Computed values

Within GGA-PBEsol, CoFeN$_{2}$ [P-4m2, tetragonal] (+1.6% biaxial strain in the (001) plane) is found to have a mean atomic volume of 9.3 Å3/atom.

Within GGA-PBE, Ba$_{4}$BiSb [I4mm, tetragonal] is found to have a mean atomic volume of 45.4 Å3/atom.